Crystal  Space group  Functional  Atomic volume [Å^3/atom]
Cs2BrCl  Fm-3m, No. 225  PBEsol  35.9